- native oxide of molybdenum, modeled as amorphous MoO3 with 4.1 OH per nm², reaction O-H* + HfCl4 → O-HfCl3* + HCl at a full inhibitor layer of bis(dimethylamino)dimethylsilane (bound by SiMe2(NMe2)2 + H* → SiC4H12N* + C2H7N; 2.0 per nm²), 1.46 nm² supercell, gas pressure 10 Pa: transition-state theory on optB88-vdW//r2SCAN+rVV10 (remark: not checked against measurements; from a constrained structure, not a true saddle; one patch of a glass that a learned potential made; the products lie above the transition state; the separated products may be too high; the top may be a constrained point on the way into the layer; with estimated vibrations) base-10 logarithm of the per-site net rate in s⁻¹ at 150 °C, assuming no competing reactions 4.1, base-10 logarithm of the per-site net rate in s⁻¹ at 250 °C, assuming no competing reactions 4.1, base-10 logarithm of the per-site net rate in s⁻¹ at 350 °C, assuming no competing reactions 4.0
- bare Pt(111) surface, reaction C4H7O* → C4H6O + H* at a full inhibitor layer of butanal (bound by butanal → C4H7O* + ½ H2; 5.4 per nm²), 1.67 nm² surface unit cell: optB88-vdW//r2SCAN+rVV10 (remark: r2SCAN+rVV10 missed its lab check on layers' densities and losses; the reference surface relaxed to a lower form) energy barrier 1.14 eV, ΔE_rxn to the adsorbed products 0.47 eV
- amorphous SiO2 with 4.1×10¹⁴ OH/cm², reaction O-H* + Ta(NtBu)(NMe2)3 → O-Ta(NtBu)(NMe2)2* + HNMe2 (Ta(NtBu)(NMe2)3 = (tert-butylimido)tris(dimethylamido)tantalum) at a full inhibitor layer of (dimethylamino)trimethylsilane (bound by SiMe3(NMe2) + H* → SiC3H9* + C2H7N; 2.8 per nm²), 1.45 nm² surface unit cell: r2SCAN+rVV10 (remark: not checked against measurements; one patch of a glass that a learned potential made; the slab has a lower form) ΔE, separated reactants → adsorbed products 0.44 eV, energy of the separated products relative to the separated reactants 0.72 eV
- bare Cu(111) surface, reaction Hf(NMe2)4 → C8H23HfN4* + H* (by C-H scission; Hf(NMe2)4 = tetrakis(dimethylamido)hafnium) at a full inhibitor layer of butanoic acid (bound by nPrCOOH → C4H7O2* + ½ H2; 6.1 per nm²), less one molecule per cell,, 1.48 nm² surface unit cell: r2SCAN+rVV10 (remark: an unconfirmed saddle; the inhibitors move aside, over an unknown barrier) Bader charge of the reacting Cu atom at the transition state 0.12 e, Bader charge of the reacting C atom at the transition state 0.52 e, Bader charge of the reacting H atom at the transition state -0.21 e
- aminated (001) facet of monoclinic HfO2 with bridge sites occupied by NH2 at 3.8 groups/nm² and OH at 3.8 groups/nm², reaction Ru(EtCp)2 → Ru(EtCp)* + EtCp* (Ru(EtCp)2 = bis(ethylcyclopentadienyl)ruthenium), 1.06 nm² surface unit cell: r2SCAN+rVV10 (remark: not checked against measurements; the slab has a lower form) E(adsorbed products) − E(separated reactants), with the surface annealed 1.92 eV
- bare TiN(100), (ethylcyclopentadienyl)(pyrrolyl)ruthenium adsorbed on a full inhibitor layer of acetic acid (bound by AcOH → C2H3O2* + ½ H2; 5.6 per nm²), less one molecule per cell,, 1.78 nm² cell: rev-vdW-DF2//r2SCAN+rVV10 (remark: not checked against measurements; its electronic state is in doubt) energy of molecular adsorption, with negative values meaning bound -1.09 eV
- amorphous RuO2 film on Ru(0001) bearing 3.8 OH/nm² (model of the native oxide on Ru), reaction MoCl5 → MoCl4* + Cl* at a full inhibitor layer of butanethiol (bound by BuSH + OH* → C4H9S* + H2O; 3.8 per nm²), less one molecule per cell,, 1.57 nm² supercell, gas pressure 10 Pa: transition-state theory on optB88-vdW//r2SCAN+rVV10 (remark: not checked against measurements; from a constrained structure, not a true saddle; its electronic state is in doubt; one patch of a glass that a learned potential made; the adsorbed precursor is ionized, so this holds only at about one per cell; the reference layer relaxed to a lower form; the top may be a constrained point on the way into the layer; with estimated vibrations) log10 of the forward rate constant from the adsorbed state (s⁻¹) at 400 °C 9.5
- H-terminated Si0.5Ge0.5(100)-(2×1) (one H per dimer atom), reaction Ge-H* + SiCl4 → Ge-SiCl3* + HCl, 1.22 nm² surface unit cell: rev-vdW-DF2//r2SCAN+rVV10 (remark: not checked against measurements; one random arrangement of the alloy; other bonds change too) ΔE, separated reactants → adsorbed products 0.06 eV, energy of the separated products relative to the separated reactants 0.21 eV, by-product desorption energy 0.15 eV